{"formula": "HoCo4B4", "sg": "P4_2/nmc", "xc": "r²SCAN", "plasma energy [eV]": 2.11, "r.m.s. Fermi speed [×10⁵ m/s]": 2.15, "electrical resistivity times electron MFP [×10⁻¹⁶ Ω m²]": 27.0, "ωp,min [eV]": 1.37, "highest plasma frequency ωp in any direction [eV]": 2.40, "resistivity scaling figure of merit ρλ for the best axis [×10⁻¹⁶ Ω m²]": 22.0}
{"formula": "SrCu2Al", "sg": "R3m", "xc": "r²SCAN", "plasma energy [eV]": 5.23, "r.m.s. Fermi speed [×10⁵ m/s]": 7.14, "electrical resistivity times electron MFP [×10⁻¹⁶ Ω m²]": 14.6, "ωp,min [eV]": 2.53, "highest plasma frequency ωp in any direction [eV]": 6.15, "resistivity scaling figure of merit ρλ for the best axis [×10⁻¹⁶ Ω m²]": 11.1}